DFT results

ordered Hf$_{0.5}$Zr$_{0.5}$O$_{2}$ [Cmmm, #65], interstitial manganese atom ($\mathrm{Mn_{i}}$)
functional: HSE06 hybrid DFT
nearest-neighbour distance d$_{NN}$ of Mn (neighbour: O), charge +5: 1.83 Å
nearest-neighbour distance d$_{NN}$ of Mn (neighbour: O), charge +4: 1.83 Å
nearest-neighbour distance d$_{NN}$ of Mn (neighbour: O), charge +3: 1.83 Å
nearest-neighbour distance d$_{NN}$ of Mn (neighbour: O), charge +2: 1.96 Å
nearest-neighbour distance d$_{NN}$ of Mn (neighbour: O), charge +1: 1.99 Å
nearest-neighbour distance d$_{NN}$ of Mn (neighbour: O), charge 0: 2.03 Å